| formula | space group | system | method | result | expt. |
|---|---|---|---|---|---|
| rhombohedral thallium bismuth diselenide (TlBiSe2) | R3m | - | DFT-PBEsol | average volume per atom 29.1 Å³/atom | - |
| tetragonal Al2 Ga1 In1 N4 | I-4 | +3% (001) biaxial strain, out-of-plane dimension fixed | DD-r2SCANH | computed direct band gap 3.288 eV | - |
| B20 RuGe | - | - | DFT-r2SCAN | unit-cell parameter a 4.854 Å; density 10.09 g/cc; ⟨dNN⟩ 2.448 Å; shortest bond length from Ru to its first coordination sphere 2.448 Å; longest Ru bond length in the first coordination shell 2.973 Å | a = 4.85 Å (cubic) |
| RuBiSe | P21/c | - | DFT-r2SCAN | density 10.15 g/cc; ⟨dNN⟩ 2.535 Å; unit-cell parameter a 6.549 Å; lattice parameter b 6.445 Å; lattice parameter c 6.567 Å; β angle of the conventional unit cell 113.3 ° | - |